{"compound": "Ga4 Ge1 Sb2 Te1", "space_group": "I-42m", "method": "r2SCAN+rVV10", "shear modulus [GPa]": 34, "Young's modulus [GPa]": 85}
{"compound": "Al3 Ga1 N4", "space_group": "Cm", "method": "r2SCAN", "shear modulus [GPa]": 127, "Young's modulus [GPa]": 317}
{"compound": "Ca3IrO6", "space_group": "R-3", "method": "Boltzmann equation in r2SCAN", "remark": "without scattering by spins", "ratio of the best direction's lattice thermal conductivity to the worst's at 300 K by the Boltzmann equation in r2SCAN": 1.09, "lattice thermal conductivity in its worst direction at 300 K by the Boltzmann equation in r2SCAN [W/(m K)]": 7.08, "mean lattice thermal conductivity at 300 K by the Boltzmann equation in r2SCAN [W/(m K)]": 7.50}
{"compound": "Ti2CN", "space_group": "R-3m", "method": "phonons alone in r2SCAN, at 300 K", "mean free path of electrons at 300 K in r2SCAN, with any correction for spin-orbit coupling [nm]": 7.0, "phonon-limited resistivity at 300 K [μΩ cm]": 12.98}
{"compound": "EuDyCuS3", "space_group": "Pnma", "system": "(101) surface", "method": "r2SCAN+rVV10", "surface energy [J/m2]": 0.78}
{"compound": "Ba2SmSbO6", "space_group": "Fm-3m", "experiment": "density 6.901 g/cm³", "method": "HSE06", "density [g/cm³]": 6.90, "energy above competing phases [meV/atom]": -75}
{"compound": "B1 tantalum carbide", "system": "wavelength: 633, thickness: 10", "method": "r2SCAN", "mean absorption of a small sphere in water from 400 to 700 nm [μm² per μm³]": 29.6, "mean absorption of a small sphere in water from 700 to 1350 nm [μm² per μm³]": 3.3, "mean ε2 of the transitions between bands from 800 to 2500 nm": 12.1}
{"compound": "LaPtI", "space_group": "P213", "method": "r2SCAN", "bulk modulus [GPa]": 39}
{"compound": "Cr1 S3 Sm1(001) slab", "space_group": "Pnma", "method": "r2SCAN+rVV10", "surface energy [J/m2]": 0.98}
{"compound": "Dy1 Li3 P2", "space_group": "P-3m1", "method": "r2SCAN", "volume [Å³/atom]": 16.0}
{"compound": "Nd2Fe15Co2", "space_group": "R-3m", "method": "r2SCAN", "formation energy [eV/atom]": 0.05}
{"compound": "Ag2 La1 Mg4", "space_group": "P4_2/mnm", "method": "r2SCAN", "volume [Å³/atom]": 22.9}